SrPt3Ag2 [P6/mmm] by r2SCAN -> reflectivity at 450 nm 56 %, reflectivity at 550 nm 62 %, reflectivity at 633 nm 62 %, reflectivity at 650 nm 62 %
EuGaSn [P63/mmc] by r2SCAN -> reflectivity at 450 nm 52 %, reflectivity at 550 nm 54 %, reflectivity at 633 nm 55 %, reflectivity at 650 nm 56 %
LaRuC2 [Amm2] by r2SCAN -> reflectivity at 450 nm 41 %, reflectivity at 550 nm 42 %, reflectivity at 633 nm 45 %, reflectivity at 650 nm 47 %
La2Ni3Si2 [C2/m] by r2SCAN -> reflectivity at 450 nm 52 %, reflectivity at 550 nm 53 %, reflectivity at 633 nm 54 %, reflectivity at 650 nm 55 %
CePd2Si2 [I4/mmm] by r2SCAN -> reflectivity at 450 nm 35 %, reflectivity at 550 nm 54 %, reflectivity at 633 nm 62 %, reflectivity at 650 nm 62 %
Sc3RhGa2 [P4/mmm] by r2SCAN -> reflectivity at 450 nm 51 %, reflectivity at 550 nm 54 %, reflectivity at 633 nm 58 %, reflectivity at 650 nm 58 %
Ba4MgAg3 [Pmm2] by r2SCAN -> reflectivity at 450 nm 46 %, reflectivity at 550 nm 55 %, reflectivity at 633 nm 61 %, reflectivity at 650 nm 62 %
Mg2RhPd [Fm-3m] by r2SCAN -> reflectivity at 450 nm 52 %, reflectivity at 550 nm 58 %, reflectivity at 633 nm 62 %, reflectivity at 650 nm 62 %